Simulation summary

We ran r²SCAN on ordered W0.5Mo0.5Al (No. 6) (constrained to the WMoNi2 lattice) and found that its average DOS within approximately ±0.2 eV of the Fermi level is 0.415 states/eV per atom, its directionally averaged bare plasma frequency is 5.711 eV and its ρ × λ (directional average) is 9.915 10⁻¹⁶ Ω m².
When fluorite-type PtAl2 (uniaxial [111] strain of -1.2%) is calculated with TPSS, the average DOS within approximately ±0.2 eV of the Fermi level is 0.391 states/eV per atom, the average v_F is 10.00 10⁵ m/s, the strain energy is 0.944 meV per atom and the σ_uniaxial (tensile > 0) is -1.386 GPa.
We ran HSE on MoSi2-type Zr2Pd and found that its average DOS within approximately ±0.2 eV of the Fermi level is 0.526 states/eV per atom and its average v_F is 5.611 10⁵ m/s.
We ran r2SCAN+rVV10 on BAl2P3 (No. 71) and found that its average DOS within approximately ±0.2 eV of the Fermi level is 0.348 states/eV per atom.
We ran mBEEF on HfZrMoRh (No. 99) (at 6 gigapascals) and found that its average DOS within approximately ±0.2 eV of the Fermi level is 0.798 states/eV per atom and its average v_F is 3.445 10⁵ m/s.
When KBaV2O6 (No. 225) is calculated with WC, the average DOS within approximately ±0.2 eV of the Fermi level is 0.221 states/eV per atom.
We ran WC on NbPtAl2 (No. 123) (uniaxial [001] strain of -1.5%) and found that its average DOS within approximately ±0.2 eV of the Fermi level is 0.440 states/eV per atom, its average v_F is 4.445 10⁵ m/s, its strain energy is 0.516 meV per atom and its σ_uniaxial (tensile > 0) is -0.661 GPa.
When MgYScIn (No. 216) is calculated with WC, the average DOS within approximately ±0.2 eV of the Fermi level is 0.805 states/eV per atom and the average v_F is 2.578 10⁵ m/s.
When rhombohedral LaCuO3 (uniaxial ε_[0001] = +2.4%, ε_⊥ = 0) is calculated with r2SCAN+SOC, the average DOS within approximately ±0.2 eV of the Fermi level is 0.265 states/eV per atom, the strain energy is 5.848 meV per atom and the σ_uniaxial (tensile > 0) is 6.617 GPa.
When Pb2IrRhN2 (Pmmm) is calculated with r2SCAN+SOC, the average DOS within approximately ±0.2 eV of the Fermi level is 0.399 states/eV per atom.
We ran r²SCAN on In3Se2S2 (No. 12) ((001) plane strained biaxially by -1.5%) and found that its average DOS within approximately ±0.2 eV of the Fermi level is 0.183 states/eV per atom, its strain energy is 3.656 meV per atom and its mean in-plane normal stress in the tension-positive convention is -1.647 GPa.
We ran DFT-LDA on Mg4Zn2In (R-3m) and found that its average DOS within approximately ±0.2 eV of the Fermi level is 0.376 states/eV per atom.